When decomposition of adsorbed CHCO to adsorbed CH and adsorbed CO on the Ru(10-11) surface is calculated with optB88-vdW//rev-vdW-DF2 (remark: the same calculation in rev-vdW-DF2 missed its lab check), the forward barrier E_a,fwd, referenced to the adsorbed reactant is 0.41 eV.
We ran DD-r2SCAN on a P atom occupying a Hf lattice site (PHf) in monoclinic HfO2 in P21/c, #14 (net spin 0 μB at charge +1 and 1 μB at charge 0, in a metastable form at charge +1) (remark: one charge is never the lowest (negative U); such values missed their lab check) and found that its ΔE_rel at q = +1, initial geometry q = 0 is 2.85 eV.
When the etch step (*O)3SiH + HF(g) → (*O)3SiF + H2(g) (HF replacing H) on (101)-oriented α-cristobalite SiO2 with 4.9 single surface silanol groups per square nanometer (1.63 nm² cell) is calculated with RPBE//r2SCAN+rVV10 (remark: r2SCAN+rVV10 missed its lab check on barriers), the barrier height ΔE‡ above the adsorbed pre-reaction complex is 1.84 eV, the relative TS energy (separated reactants = 0) is 1.45 eV and the backward activation energy E_a,b (adsorbed products as reference) is 2.66 eV.
When a Pd atom occupying a Ga lattice site (PdGa) in wurtzite GaN in P63mc, #186 (net spin 3 μB at charge 0 and 2 μB at charge -1) is calculated with HISS (remark: from an extrapolated curve; such barriers missed their lab check, and real ones can be far lower), the classical electron-capture energy barrier from the crossing of the configuration-coordinate curves, initial charge 0 is 0.84 eV.